* a free-standing (110) film of 8 cation layers cut from monoclinic (P21/c) HfO2, bare: r2SCAN+rVV10 (remark: not checked against measurements; the k-mesh can miss a band edge) ionisation energy (mean of both faces) 6.09 eV, electron affinity (mean of both faces) 1.78 eV, theoretical band gap (counting any surface states) 4.31 eV
* an isolated pair of neutral As and Nb atoms, lowest electronic state found, classical scattering by the repulsive part of the potential, by centre-of-mass energy: scalar-relativistic PBE0 (remark: not checked against measurements) momentum-transfer cross section (at 100 eV) 4.50 Å², momentum-transfer cross section (at 300 eV) 2.78 Å², momentum-transfer cross section (at 1000 eV) 1.48 Å², momentum-transfer cross section (at 3000 eV) 0.796 Å²
* Ti-doped InGaZnO₄ (R3m, 6.25% of In sites, 7.7×10²⁰ cm⁻³), Ga and Zn ordered into separate layers, periodic impurities in the neutral charge state, lattice vectors from r2SCAN before doping, SOC off: LAK on r2SCAN geometries (remark: not checked against measurements; the band is ill-defined, so it's taken as rigid; dopant states pin the Fermi level, so the carrier count is an estimate) Fermi level above the conduction band edge 0.902 eV
* Al on Ni's site in amorphous Ni60Nb40, mean over sites: r2SCAN (remark: not checked against measurements; a learned potential made the glass; only 2 sites gave a value) substitution energy (against bulk Al and bulk Ni) -0.23 eV
* the reaction cyclo[CH2CH2CH2CH2CH2CH2CH2CH]* → cyclo[CH2CH2CH2CH2CH2CH2CHCH]* + H* on Ir(211): RPBE//rev-vdW-DF2 (remark: not checked against measurements) reaction energy (each species adsorbed separately) -1.03 eV
* Hf(MeCp)2Me(OMe) adsorbed on bare Co(0001), coverage 0.68 per nm², reacted: split into HfC13H17O (on Co) and CH3 (on Co), 3 Hf-C bonds opened: rev-vdW-DF2 (remark: the same calculation in r2SCAN+rVV10 missed its lab check; other products may be lower) reactive adsorption energy from the gas (negative if exothermic) -1.53 eV
* TiN(001)/a-Al₂O₃/TiN(001) MIM structure with 5.2 added oxygen atoms per nm², O atom (bonded to 3 Al at 1.77 to 1.90 Å; 2.4 Å from the defect's centre; 4.1 Å into the amorphous Al2O3 from the electrode's outer plane) at an O vacancy (3.8 Å into the amorphous Al2O3 from the electrode's outer plane) in a stack: LAK ΔSCF on r2SCAN geometries (remark: atoms' shifts narrowly missed their lab check; one small model of the interface; the stack has a lower, rebuilt form) core-level O 1s binding-energy shift (relative to the same atom without the defect) 0.71 eV
* WSi₂ in No. 139, interstitial O atom (Oᵢ): r2SCAN + defect scattering theory (remark: not checked against measurements; only the initial slope, as a whole at.% may add far less) residual resistivity in the dilute limit (averaged over directions) 35.9 μΩ cm per at.%, residual resistivity in the dilute limit (along a) 25.0 μΩ cm per at.%, residual resistivity in the dilute limit (along c) 57.6 μΩ cm per at.%